Calculated properties

compound & system & method & remark & Gibbs free energy change from the separated reactants to the product complex at 25 °C [kJ/mol] \\
\hline
cleavage of the Si–Ge bond by aqueous F⁻ in the Si(GeH₃)(OH)₂-GeH₃ cluster model of SiGe & 1 further explicit water, etchant at 1 mol/L, associative path & ωB97M-V/C-PCM//B3LYP-D4 & this method missed its lab check; with so few waters the separated reactants lie too high, so the etchant seems too reactive & -88.7 \\
the aqueous cleavage of the Si-N bond of Si(OSi(OH)3)(OH)2-NHSiH3 (a cluster model of nitride with silica on it) by F⁻ with NH4⁺ & 3 further explicit waters, etchant at 1 mol/L, its parts already together, associative path & ωB97M-V/SMD//B3LYP-D4 & this method missed its lab check & -11.2 \\